According to DFT-r2SCAN, tetragonal Ru2Si3 [P-4c2, #116] has a formation energy of -0.60 eV/atom. At the r2SCAN+U level, the zinc iron gallium oxide Zn2Fe3GaO8 [R-3m, #166] shows a formation energy of -1.80 eV/atom. At the DFT-r2SCAN level, the lithium gadolinium telluride LiGdTe2 [R-3m, #166] shows a formation energy of -1.51 eV/atom. According to DFT-r2SCAN, the lanthanum iridium oxide LaIr2O6 [P-31m, #162] has a formation energy of -1.66 eV/atom. At the DFT-r2SCAN level, CaHfPt2 [Fm-3m] shows a formation energy of -0.94 eV/atom. At the r2SCAN+rVV10 level, chalcopyrite ZnSiSb2 shows a formation energy of 0.00 eV/atom. According to r2SCANh, Cu2CdSiSe4 [I-42m, #121] has a formation energy of -0.53 eV/atom. At the DFT-r2SCAN level, Y2MnO4(AsO4) [I-4m2] shows a formation energy of -2.63 eV/atom. According to r2SCAN+rVV10, Sr2GaGeP [Cmc21] has a formation energy of -0.90 eV/atom. According to r2SCAN+rVV10, V6RhSi [Pm-3] has a formation energy of -0.42 eV/atom. At the r2SCAN+rVV10 level, the scandium bismuth selenide Sc4Bi3Se [Cmmm, #65] shows a formation energy of -1.07 eV/atom. At the r2SCAN+D4 level, Sc2SiCl2 [R-3m] shows a formation energy of -1.71 eV/atom. According to DFT-r2SCAN, Th5GeAs4 [Immm, #71] has a formation energy of -1.48 eV/atom. At the DFT-r2SCAN level, the lanthanum zinc carbide LaZnC [C2/m, #12] shows a formation energy of -0.33 eV/atom. According to DFT-r2SCAN, the silver copper niobium selenide AgCu2NbSe4 [P-42m, #111] has a formation energy of -0.58 eV/atom. According to DFT-r2SCAN, YTaRu2 intermetallic [P4/mmm, #123] has a formation energy of -0.46 eV/atom. According to r2SCAN+rVV10, In2TeO6 [P321] has a formation energy of -1.66 eV/atom. According to DFT-r2SCAN, ZrCuCd2 intermetallic [I4/mmm, #139] has a formation energy of -0.15 eV/atom. At the DFT-r2SCAN level, double perovskite La2ZnIrO6 shows a formation energy of -2.48 eV/atom. According to DFT-HSE06, the lithium titanium tin oxide Li4Ti3Sn2O12 [C2/c, #15] has a formation energy of -2.45 eV/atom. According to r2SCAN+U, the titanium vanadium oxide Ti2VO4 [P4_122, #91] has a formation energy of -2.83 eV/atom. According to DFT-r2SCAN, MgZn3S4 [P-43m] has a formation energy of -1.14 eV/atom. According to DFT-r2SCAN, Ca2NiPd2 intermetallic [Cmce, #64] has a formation energy of -0.51 eV/atom. According to DFT-HSE06, the lanthanum zinc oxide La2ZnO4 [Cmce, #64] has a formation energy of -2.87 eV/atom.